{"formula": "Fr2 O3 Th1", "sg": "C2/m", "xc": "r²SCAN", "E_f [eV per atom]": -2.60}
{"formula": "La4RuSe3", "sg": "P2/c", "xc": "r²SCAN+rVV10", "nearest-neighbour La–Ru distance [angstrom]": 2.73, "nearest-neighbour La–Se distance [angstrom]": 3.03}